Computed values

* InAlSe₂ (R3m, #160): SCAN+rVV10 calculated gap between the highest occupied and lowest unoccupied levels 0.000 eV
* chalcopyrite cadmium tin arsenide, In_Cd, 12.5% In: DFT-HSE06 calculated gap between the highest occupied and lowest unoccupied levels 0.000 eV
* InGa3AsSb3 (Pmm2), neutral Sb vacancy (site 2 of 3), 32-atom cell: DFT-PBEsol calculated gap between the highest occupied and lowest unoccupied levels 0.000 eV
* Pb₂SnSe₂Te (P-3m1, #164), I_Te, 1 in 4: DFT (LDA) calculated gap between the highest occupied and lowest unoccupied levels 0.000 eV
* BaSrAg₂Sb₂ (P-3m1, #164): MS0 calculated gap between the highest occupied and lowest unoccupied levels 0.121 eV
* zinc telluride (ZnTe) (F-43m, #216), zinc-site vanadium, 25% V: SOGGA11 calculated gap between the highest occupied and lowest unoccupied levels 0.000 eV
* BaCaZnBi₂ (Cmc2₁, #36), Ge_Bi (8-fold site), 1 in 12: DFT-PBEsol calculated gap between the highest occupied and lowest unoccupied levels 0.000 eV
* InGa₃P₂Sb₂ (P-4m2, #115): DFT-PBEsol calculated gap between the highest occupied and lowest unoccupied levels 0.018 eV
* germanium disulfide (GeS₂) (P4₂/nmc, #137), Ta_Ge, 1 in 8: rVV10 calculated gap between the highest occupied and lowest unoccupied levels 0.000 eV
* RuAl₃ (P4₂/mnm, #136), In_Al (9-fold site), 1 in 24: MS2 calculated gap between the highest occupied and lowest unoccupied levels 0.114 eV
* Hf₂Sn₂S₇Se (Pm, #6), Bi_Sn (next to 4 S and 2 Se), 1 in 4: HISS calculated gap between the highest occupied and lowest unoccupied levels 0.000 eV
* BeLa₃CrS₇ (P6₃, #173), V_S× (site 1 of 3), 24-atom cell: DFT-HSE06 (remark: not the ground state) calculated gap between the highest occupied and lowest unoccupied levels 1.575 eV, total magnetization of the cell 8 Bohr magnetons, largest on-site spin moment 3.602 Bohr magnetons
* Ge₇S₃SeTe₃ (P1, #1), Sb_Ge (next to 1 S and 2 Se), 1 in 14: DFT (LDA) calculated gap between the highest occupied and lowest unoccupied levels 0.000 eV
* In₂GaAs₂Sb (Pmm2, #25): DFT-HSE06 calculated gap between the highest occupied and lowest unoccupied levels 0.168 eV
* CdHgGeSe₄ (I-4, #82), V_Hg×, 35-atom cell: B3LYP calculated gap between the highest occupied and lowest unoccupied levels 1.379 eV, total magnetization of the cell 2 Bohr magnetons, largest on-site spin moment 0.296 Bohr magnetons
* GaAl₃P₃Sb (P3m1, #156), In_Ga, 1 in 4: DFT-PBEsol calculated gap between the highest occupied and lowest unoccupied levels 0.000 eV
* W₃MoS₄Se₂Te₂ (P3m1, #156): DFT-HSE06 calculated gap between the highest occupied and lowest unoccupied levels 0.058 eV
* InGaAsSb (Pmm2, #25), In_As× (site 3 of 3), 24-atom cell: SOGGA11-X (remark: doubtful: the moment doesn't fit the electron count, so bands are partly filled on this k-mesh) calculated gap between the highest occupied and lowest unoccupied levels 0.000 eV, total magnetization of the cell 0.500 Bohr magnetons, largest on-site spin moment 0.099 Bohr magnetons
* Sn₃Sb₄ (P-43m, #215), Snᵢ×, 28-atom cell: rev-vdW-DF2 calculated gap between the highest occupied and lowest unoccupied levels 0.000 eV
* VMn₂Se₃ (Pm, #6), Va_Se× (next to 2 Mn and 2 V), 24-atom cell: r2SCAN+rVV10 calculated gap between the highest occupied and lowest unoccupied levels 0.000 eV
* BaGa₄O₇ (Pmn2₁, #31), Pb_Ga (site 2 of 2), 1 in 16: r2SCANh calculated gap between the highest occupied and lowest unoccupied levels 1.570 eV, total magnetization of the cell 1 Bohr magnetons, largest on-site spin moment 0.314 Bohr magnetons
* double perovskite LiLa₂MoO₆, V_Mo×, 40-atom cell: HSE03 calculated gap between the highest occupied and lowest unoccupied levels 1.266 eV, total magnetization of the cell 2 Bohr magnetons, largest on-site spin moment 0.774 Bohr magnetons
* Pb3SnS4 (Pmm2): BEEF-vdW calculated gap between the highest occupied and lowest unoccupied levels 0.000 eV
* LiNbO2 (P63/mmc), Co substituting for Nb, 12.5% Co: PBEsol+SOC (remark: doubtful: the moment doesn't fit the electron count, so bands are partly filled on this k-mesh) calculated gap between the highest occupied and lowest unoccupied levels 0.000 eV